{"formula": "cubic Fe₃Ni", "sg": "No. 225", "xc": "WC", "remark": "doubtful: it includes the strain energy of another functional's geometry", "mixing enthalpy (reference states: Fe and Ni, both in space group Im3̄m) [meV/atom]": 32.42}
{"formula": "monoclinic NbW₃S₅Se₃", "sg": "No. 8", "case": "neutral S-on-Se antisite (next to 3 W), 24-atom cell, μi = μi(pure element)", "xc": "rev-vdW-DF2", "remark": "doubtful: it includes the strain energy of another functional's geometry", "energy of formation [eV]": -0.7}
{"formula": "orthorhombic WMo", "sg": "No. 65", "xc": "PW91", "N(E) within ~0.2 eV of EF [states/eV per atom]": 0.545}
{"formula": "rutile-type IrO₂", "xc": "GGA-PBE", "remark": "doubtful: it includes the strain energy of another functional's geometry", "formation enthalpy [eV atom⁻¹]": -0.8, "observed": "formation enthalpy -242 kJ/mol (tetragonal)"}
{"formula": "M'-YTaO4", "sg": "P2/c", "case": "(010) surface, 16.6 Å film", "xc": "GGA-PBEsol", "remark": "doubtful: it includes the strain energy of another functional's geometry", "specific surface energy [J/m²]": 0.8}
{"formula": "orthorhombic Na₃LiAgCl₃Br₂", "sg": "No. 44", "xc": "GGA-PBEsol", "average ε∞": 3.282, "static refractive index n(0) averaged over directions": 1.812}
{"formula": "Ge3Si", "sg": "C2/m", "case": "(100) surface, 19.5 Å film, hydrogen-capped", "xc": "r2SCAN meta-GGA", "γ (relative to bulk and molecular H₂) [J/m²]": 0.302}
{"formula": "orthorhombic TiNbB₂", "sg": "No. 38", "case": "(010) facet, 4.9 Å thick film", "xc": "GGA-PBE", "work function [eV]": 3.9}
{"formula": "orthorhombic Hf₃WO₈", "sg": "No. 65", "case": "(010) facet, 6.9 Å thick film", "xc": "GGA-PBE", "work function [eV]": 3.3}
{"formula": "molysite (FeCl3)", "sg": "R-3", "case": "sheet, 2 layers", "xc": "DFT-LDA", "remark": "not the ground state", "largest atomic spin magnetic moment [μB]": 3.672}
{"formula": "Pt4Se7Te", "case": "P substituting for Se (site 4 of 7) in a sheet, 1 in 14", "xc": "GGA-PBE", "remark": "doubtful", "work function [eV]": 5.0}
{"formula": "Co3NiFe4", "sg": "Im-3m", "case": "Mn substituting for Ni, 1 in 4", "xc": "MACE-MPA-0 (machine-learned potential)", "substitution energy [eV]": 0.5}
{"formula": "rhombohedral BaPtZnGa", "sg": "No. 160", "case": "(112̄0) facet, 8.8 Å thick film", "xc": "GGA-PBEsol", "N(E) within ~0.2 eV of EF [states/eV per atom]": 0.671}
{"formula": "tetragonal Cu₂InGaSe₄", "sg": "No. 82", "case": "Si at the Ga position, 1 out of 4", "xc": "GGA-PBEsol", "remark": "doubtful: it includes the strain energy of another functional's geometry", "substitution energy [eV]": 1.6}
{"formula": "monoclinic Ga₂Al₂SiO₈", "sg": "No. 12", "case": "neutral vacant O site (next to 1 Ga and 2 Si), 26-atom cell, μi = μi(pure element)", "xc": "SevenNet-l3i5 (machine-learned potential)", "energy of formation [eV]": 5.0}
{"formula": "trigonal Si₂CGe", "sg": "No. 156", "case": "neutral vacant Si site (site 5 of 6), periodic cell with 36 atoms", "xc": "GGA-PBEsol", "N(E) within ~0.4 eV of EF [states/eV per atom]": 0.185}
{"formula": "MoSiC2", "sg": "P3m1", "case": "Ga substituting for Si (site 1 of 2), 25% Ga", "xc": "r2SCAN meta-GGA", "N(E) within ~0.4 eV of EF [states/eV per atom]": 0.416}
{"formula": "orthorhombic TaNiSi₂", "sg": "No. 31", "xc": "GGA-PBEsol", "N(E) within ~0.2 eV of EF [states/eV per atom]": 0.525}
{"formula": "tetragonal MgYAuPb", "sg": "No. 119", "case": "neutral Au-on-Pb antisite, referenced to the elemental phases, 32 atoms per supercell, biaxial ε∥ = -1% in (001)", "xc": "PET-OMat-S (machine-learned potential)", "energy of formation [eV]": -1.2}
{"formula": "WMoTe₄", "case": "P at the Te position (site 2 of 4) in a sheet, x_P = 12.5%", "xc": "r2SCAN meta-GGA", "remark": "doubtful", "N(E) within ~0.4 eV of EF [states/eV per atom]": 0.277}
{"formula": "LaNi2Ge2", "sg": "I4/mmm", "case": "neutral La vacancy, 25-atom cell", "xc": "DFT-LDA", "remark": "doubtful: the average over energy may be far from the value at the Fermi level itself, and can even change the other way", "N(E) within ~0.4 eV of EF [states/eV per atom]": 0.749}
{"formula": "tetragonal CuSnO₂", "sg": "No. 99", "case": "two-dimensional crystal, 2 ML", "xc": "DFT-LDA", "remark": "doubtful", "N(E) within ~0.2 eV of EF [states/eV per atom]": 0.414}
{"formula": "InGaZnO4", "sg": "R3m", "case": "Hg substituting for Ga, 1 in 4", "xc": "PBE+D3(BJ)", "largest atomic spin magnetic moment [μB]": 0.178}
{"formula": "rock salt SrTe", "sg": "No. 225", "xc": "GGA-PBE", "cell volume per atom [Å^3/atom]": 38}